adlayer of hfac on Al/Cu-terminated η2-CuAl(001) (axes b < c < a), 1.48 nm² cell, hfac: hexafluoroacetylacetonate by RPBE//rev-vdW-DF2 (remark: not checked against measurements; at best metastable in rev-vdW-DF2) => average formation energy ΔE_form per adsorbed species at 0.7 adsorbates/nm², with gaseous H₂O, CH₄, HF and H₂ as references 9.66 eV, average formation energy ΔE_form per adsorbed species at 2.0 adsorbates/nm², with gaseous H₂O, CH₄, HF and H₂ as references 10.02 eV
an adlayer of NH on Ir(100), 1.19 nm² cell by optB88-vdW//rev-vdW-DF2 => E_form per adsorbate (mean, 13.4 nm⁻², reference states NH₃(g), H₂(g)) 0.44 eV